With DFT (r2SCAN), we obtain for LaRu2P2 (space group I4/mmm) (remark: metallic, and in good metals electrons carry most of the heat) a Wiedemann–Franz electronic thermal conductivity at 300 K of 17 W/m-K, a ratio of bulk to shear moduli (K/G) of 1.84, a longitudinal sound velocity v<sub>L</sub> of 5.37 km/s, a v<sub>t</sub> of 3.02 km/s, a mean acoustic wave velocity of 3.36 km/s, a Θ<sub>D</sub> of 383 K and a minimal lattice thermal conductivity (k<sub>min</sub>) of 0.93 W/m-K.
Calculations on Rh4Ge3P (space group Pm) with DFT (r2SCAN) yield a ⟨V<sub>Bader</sub>⟩(Rh) of 15.9 Å³, a ⟨V<sub>Bader</sub>⟩(Ge) of 13.6 Å³ and a ⟨V<sub>Bader</sub>⟩(P) of 13.9 Å³.
With r2SCAN+rVV10, we obtain for triclinic C<sub>13</sub>H<sub>10</sub>CrO<sub>5</sub> (space group P-1, triclinic) an electron effective mass of 20.00 mₑ.
Calculations on orthorhombic La<sub>2</sub>Pt<sub>8</sub>As (space group Amm2, orthorhombic) with DFT (r2SCAN) (remark: metallic, and in good metals electrons carry most of the heat) yield a ratio of bulk to shear moduli (K/G) of 2.90, a longitudinal sound velocity v<sub>L</sub> of 4.04 km/s, a v<sub>t</sub> of 1.96 km/s, a mean acoustic wave velocity of 2.21 km/s, a Θ<sub>D</sub> of 246 K and a minimal lattice thermal conductivity (k<sub>min</sub>) of 0.62 W/m-K.
Calculations on PrAgPb (space group P63mc) with DFT (r2SCAN) yield a total DOS at the Fermi energy calculated with SOC of 0.13 per eV per atom.
With hybrid DFT (HSE06), we obtain for monoclinic K<sub>5</sub>Np<sub>2</sub>F<sub>12</sub> (space group C2/m, monoclinic) a calculated min. direct gap of 0.32 eV.
With DFT (r2SCAN), we obtain for tetragonal Ca<sub>4</sub>LaS<sub>5</sub> (space group I4/mmm, tetragonal) a bare plasma frequency ω<sub>pl</sub> of 2.51 eV, a root-mean-square Fermi velocity of 6.05 ×10⁵ m/s, a ρλ of 49.2 ×10⁻¹⁶ Ω m², a lowest plasma frequency ω<sub>p</sub> of 0.73 eV, a largest principal value of ω<sub>p</sub> of 3.03 eV and a ρλ product along the best axis of 34.2 ×10⁻¹⁶ Ω m².
Calculations on rhombohedral ThPtAl<sub>4</sub>Ge<sub>2</sub> (space group R-3m, rhombohedral) with DFT (r2SCAN) yield a Th 6d PDOS at E<sub>F</sub> (states/eV/Th atom) of 0.68, a Th 5f PDOS at E<sub>F</sub> (states/eV/Th atom) of 0.28, a Pt 5d PDOS at E<sub>F</sub> (states/eV/Pt atom) of 0.072, an Al 3p PDOS at E<sub>F</sub> (states/eV/Al atom) of 0.14, a Ge 4s PDOS at E<sub>F</sub> (states/eV/Ge atom) of 0.022 and a Ge 4p PDOS at E<sub>F</sub> (states/eV/Ge atom) of 0.16.